When GaO(OH) [R3m] is calculated with r2SCAN+D4, the net magnetic moment μ is 0.0 μ_B/atom.